Calculations on the H–O pair (neutral atoms, isolated) (lowest potential curve found, separated-atom asymptote set to zero) with scalar-relativistic Hartree-Fock (remark: not checked against measurements) yield an interaction energy (0.25 Å apart) of 148.7 eV, an interaction energy (0.3 Å apart) of 97.71 eV, an interaction energy (0.35 Å apart) of 64.73 eV, an interaction energy (0.4 Å apart) of 42.82 eV, an interaction energy (0.45 Å apart) of 27.99 eV and an interaction energy (0.5 Å apart) of 17.84 eV.